Calculated properties

Calculations on one impact of a neutral 50 eV Ar atom on Br-passivated 2×1 Si(100) surface with each dimer atom capped by a single Br (incident at 55° from the normal, on a line that passes 1.80 Å from Br 2.1 Å above the top and 1.84 Å from Br 2.1 Å above the top, slab at 0 K, depths below the host's highest atom, negative above it) with r²SCAN molecular dynamics (remark: one trajectory, not a mean) yield a distance from the projectile to the nearest atom at 304.5 fs of 4.29 angstrom.

With r²SCAN molecular dynamics, we obtain for one impact of a neutral 50 eV Ar atom on hydroxylated monoclinic HfO2(-111), with 2.3 terminal OH and 2.3 bridging OH per nm², after 3.1 exchanges per nm² of OH for Cl (incident along the normal, aimed at a point 0.1 Å from the highest Hf atom, on a line that passes 1.87 Å from O at the top and 0.10 Å from Hf 1.0 Å below the top, slab at 0 K, depths below the host's highest atom, negative above it) (remark: the pseudopotentials make the closest collision's repulsion too high; one trajectory, not a mean) a distance from the projectile to the nearest atom at 0.8 fs of 3.66 angstrom, a distance from the projectile to the nearest atom at 5 fs of 3.17 angstrom, a distance from the projectile to the nearest atom at 9.2 fs of 2.74 angstrom, a distance from the projectile to the nearest atom at 13.4 fs of 2.41 angstrom, a distance from the projectile to the nearest atom at 17.7 fs of 2.04 angstrom and a distance from the projectile to the nearest atom at 23.6 fs of 1.39 angstrom.